Calculated properties

MgZn$_{5}$O$_{6}$ (space group P3m1, trigonal), -1% biaxial strain parallel to (0001) by DFT-PBE → hole conductivity effective mass (directional harmonic mean) 0.681 mₑ